compound, symmetry, case, theory, result
TaIrGe, F-43m, -, r²SCAN, powder d_eff 22.0 pm/V; largest second-harmonic generation d coefficient for all-parallel polarisations 30.1 pm/V; optical index n 4.056; nonlinear optical Miller delta δM 0.006 pm/V
WCoB, Pnma, -, HSE06 + spin-orbit coupling, undoped Seebeck coefficient at room temperature -6 μV K⁻¹; undoped Seebeck coefficient at 600 K -10 μV K⁻¹; undoped Seebeck coefficient at 900 K -8 μV K⁻¹
Cu2MoO5, C2/m, -, HSE06, ε∞ 4.05; optical index n 2.01; linear birefringence 0.168; sub-gap reflectivity R 0.113; electronic contribution to the polarizability 12.8 Å³ per formula unit
Ca2CoWO6, P2_1/c, T = 300 K, r2SCAN+U, lattice thermal conductivity along the a axis 4.6 W/(m K); κL along b 4.3 W/(m K); phonon thermal conductivity parallel to c 4.8 W/(m K)